Computed values

compound; space group; case; theory; remark; result
monoclinic gallia; -; pair made of a substitutional Zn impurity at the Ga site and a substitutional Si impurity at the Ga site (ZnGa–SiGa), charge +1, spin 1/2, on the Ga site with 4 O at a mean 1.84 Å and the Ga site with 4 O at a mean 1.84 Å, about C1 symmetry, nucleus: Ga with 4 O at 1.82 to 1.87 Å, 3.26 Å from the atom with the most spin; r²SCAN on HSE06 geometries; the sign means little, as η is near 1; e²qQ/h for ⁶⁹Ga 19.0 MHz
transition state for gas-phase ligand exchange between SiHCl₂CH₃ and Al(CH₃)₃ to give SiCl₂(CH₃)₂ and AlH(CH₃)₂; -; singlet path; ωB97X-D3(BJ); -; "Al-H distance (forming bond) 1.68 Å; Al–H Mayer bond order (forming bond) 0.41"
monoclinic hafnium dioxide; P2₁/c; pair made of a substitutional S impurity at the O site and a substitutional C impurity at the O site (SO–CO), charge +2, on the O site with 3 Hf at 2.04 to 2.14 Å, atom: S with 1 C at 1.84 Å and 6 Hf at 2.41 to 3.35 Å, part of the defect; r2SCAN; -; net Bader charge on S in the ground state -0.77 e
amorphous InGaO_x (In/Ga = 1/2); -; "H atom (neighbours In at 1.71 Å (which has 4 O), In at 2.33 Å (4 O); nearest O at 2.33 and 2.59 Å) at an O vacancy holding one H (charge -1; as H on metal; the missing O was bonded to 2 In and 1 Ga; nearest metals In at 1.6 Å, Ga at 1.8 Å, In at 2.5 Å, Ga at 3.1 Å and Ga at 3.3 Å)"; r2SCAN; "such values missed their lab check, which had only other elements; a learned potential made the glass; metals trap two of the electrons, and in HSE06 such forms are almost never as stable as charge +1"; "quadrupolar coupling C_Q(²H) 0.069 MHz; ηQ 0.12"
γ-InSe (R3m) with 2 % of the Se atoms substituted by P, i.e. 3.4×10²⁰ P per cm³; -; bulk layered crystal, periodic array of neutral dopants, site beside 3 In (in its layer's lower half, along z), at the undoped r2SCAN+rVV10 lattice, site symmetry 3m, no spin-orbit coupling; TASK on r²SCAN+rVV10 geometries; "not checked against measurements; another form is close in energy, and other methods may prefer it"; "EF depth below EV (undoped host in the RBA, same hole density p) 0.248 eV; Fermi-level density of states N(EF) for the same number of holes in rigid host bands 2.3e+21 per eV per cm³"
one adsorbed In atom on the bare (110) surface of GaAs; -; unreacted with the surface; PBEsol; the same calculation in r2SCAN+rVV10 missed its lab check; binding energy relative to the free atom (positive = bound) 2.08 eV
SiH₃N(C(CH₃)(NCH(CH₃)₂))(CH(CH₃)₂)(a) → iPr-amd(a) + SiH₃(a) over NiSi(010) (Ni/Si-terminated, axes b < a < c); -; iPr-amd: N,N'-diisopropylacetamidinate; harmonic transition-state theory on rev-vdW-DF2; "this method missed its lab check on barriers; a pose with a barely broken bond is lower; the surface itself rearranges; the barrier may be too low, as DFT didn't follow the whole path"; log10 of the reverse rate coefficient in s⁻¹ per surface site at 300 °C, for unit coverages of the reacting species -0.2
amorphous GaZnO_x (Ga/Zn = 2/1); -; "Ga atom (bonded to 4 O; to 5 O without the defect; 2.15 Å from the defect) at interstitial H (charge -1; as a hydroxyl; nearest metals Ga at 2.2 Å, Ga at 2.2 Å, Zn at 2.4 Å, Ga at 2.9 Å and Ga at 3.1 Å)"; r2SCAN; "such values missed their lab check; a learned potential made the glass; metals trap two of the electrons"; "NQCC C_Q for Ga-71 -10.0 MHz; ηQ 0.68"
bare Ag(111) facet; -; reaction N2H4 → NHNH2* + H* (dissociative adsorption), 1.15 nm² cell; r²SCAN+rVV10; this method missed its lab check on barriers; "activation energy from the adsorbed state 1.77 eV; ETS − E(separated reactants) 1.07 eV; reverse activation barrier Ea(rev) 0.44 eV"
a-InGaZnO (In:Ga:Zn = 2:3:1); -; "O atom (bonded to 1 In and 2 Ga; 3.29 Å from the defect) at an O vacancy holding one H (charge +1; as H on metal; the missing O was bonded to 2 In and 2 Ga; nearest metals In at 2.1 Å, Ga at 2.2 Å, Ga at 2.4 Å, In at 2.5 Å and Zn at 2.9 Å)"; r2SCAN; "not checked against measurements; a learned potential made the glass; without the cell's charged background, about 0.2 eV higher per unit of positive charge; with the core hole its sign may differ"; "initial-state O 1s binding energy relative to the average for oxygen in the defect-free film 0.15 eV; initial-state contribution to the O 1s binding energy shift, referenced to the same atom with no defect present 0.13 eV"
TiB₂ (titanium diboride); P6/mmm; Ge diffusing by the vacancy mechanism, on Ti's site, paired with a vacancy of Ti, rich limits set by the pure elements or spontaneous vacancies, ignoring other compounds; RPBE on r²SCAN geometries; "the same calculation in r2SCAN missed its lab check; may not be converged with the cell's size; diffusion in real samples may be far faster"; "Ti-rich activation energy for diffusion via equilibrium vacancies 8.86 eV; B-rich activation energy for diffusion via equilibrium vacancies 5.75 eV"
(001)-oriented polar orthorhombic Hf₀.₅Zr₀.₅O₂ (space group Pca2_1) between short-circuited titanium-terminated TiN(111) electrodes; -; 8 cation planes thick, ordered alloy, rock-salt TiN strained to fit the film, abrupt single-domain model, polarization counted from cubic fluorite, with 1/2 O removed and 1/2 N added for each outermost cation at its top interface, polarized toward the top interface; RPBE on r²SCAN+rVV10 geometries; "not checked against measurements; the film became distorted at an interface; the reference film became distorted at an interface"; Φn(top interface) − Φn(stoichiometric top interface) 0.13 eV